ordered Mg0.75Zn0.25O in Pm-3m, No. 221; RPBE; calculated band gap: 2.07 eV
ZrSe2 in P-3m1; HSE06+SOC; calculated band gap: 0.48 eV; vs experimental value: optical gap = 1.2 eV (nominal composition, actually Se-deficient, optical measurements)
LuYCo4 in F-43m, No. 216, +2% strain along the [110] axis, no transverse cell relaxation; PBE; calculated band gap: 0.00 eV
SrCu2O2 in I41/amd; GLLB-SC; calculated band gap: 3.32 eV; vs experimental value: band gap = 3.3 eV (298 K)
ordered MgSe0.2Te0.8 in I-4, No. 82; LDA; calculated band gap: 2.18 eV
BaRu2P2 in I4/mmm, No. 139; r2SCAN; calculated band gap: 0.00 eV
M'-LuTaO4 in P2/c, No. 13, uniaxially strained by +1.5% along [010]; PBEsol; calculated band gap: 4.04 eV
Fe3P in I-4, +0.5% uniaxial strain along [001]; PBEsol; calculated band gap: 0.00 eV